{"formula": "CH₃CH adsorbed on Si-terminated PtSi(011) (axes b < a < c)", "xc": "rev-vdW-DF2", "minimum adsorbate–surface C–Si distance [Å]": 1.82, "minimum adsorbate–surface C–Pt distance [Å]": 2.41, "d_C–H of the adsorbed species [Å]": 1.10, "C–C bond distance in the adsorbate [Å]": 1.50}